DFT results

## Nd₆IrO₁₂ [R3̄]
Meep, on r2SCAN with the gap of HSE06 results
wire-grid polarizer extinction ratio at 193 nm: 19.8 dB
wire-grid polarizer transmittance at 193 nm: 29 %

## Dy2CO [R-3m]
Meep, on r2SCAN results
wire-grid polarizer extinction ratio at 193 nm: 40.6 dB
wire-grid polarizer transmittance at 193 nm: 26 %

## Sc₂GeS [I4₁/amd]
Meep, on r2SCAN results
wire-grid polarizer extinction ratio at 193 nm: 23.8 dB
wire-grid polarizer transmittance at 193 nm: 28 %

## Ag₆InF₁₂ [R3̄]
Meep, on r2SCAN with the gap of HSE06 results
wire-grid polarizer extinction ratio at 193 nm: 4.6 dB
wire-grid polarizer transmittance at 193 nm: 64 %

## Bi₂O₂Te (bismuth oxytelluride) [I4/mmm]
Meep, on r2SCAN with the gap of HSE06 results
wire-grid polarizer extinction ratio at 193 nm: 15.3 dB
wire-grid polarizer transmittance at 193 nm: 28 %

## orthorhombic scandium molybdate
Meep, on r2SCAN with the gap of HSE06 results
wire-grid polarizer extinction ratio at 193 nm: 39.9 dB
wire-grid polarizer transmittance at 193 nm: 26 %

## Sc₆FeCu₅ [Immm], gap: HSE06, wavelength: 193, period: 50, width: 15, height: 150
Meep, on r2SCAN results
wire-grid polarizer extinction ratio at 193 nm: 36.4 dB
wire-grid polarizer transmittance at 193 nm: 48 %

## Sb3TeS2 [P-3m1]
Meep, on r2SCAN+D4 results
wire-grid polarizer extinction ratio at 193 nm: 7.9 dB
wire-grid polarizer transmittance at 193 nm: 22 %

## TmMn₂O₅ [Pbam]
Meep, on r2SCAN with the gap of HSE06 results
wire-grid polarizer extinction ratio at 193 nm: 42.3 dB
wire-grid polarizer transmittance at 193 nm: 27 %

## Y₄Bi₃Te [I4/mmm]
Meep, on r2SCAN+rVV10 results
wire-grid polarizer extinction ratio at 193 nm: 20.4 dB
wire-grid polarizer transmittance at 193 nm: 31 %

## pilsenite (Bi₄Te₃), gap: HSE06, wavelength: 193, period: 100, width: 30, height: 150
Meep, on r2SCAN results
wire-grid polarizer extinction ratio at 193 nm: 11.8 dB
wire-grid polarizer transmittance at 193 nm: 25 %

## V₄Zn₅ [I4/mmm]
Meep, on r2SCAN results
wire-grid polarizer extinction ratio at 193 nm: 17.1 dB
wire-grid polarizer transmittance at 193 nm: 34 %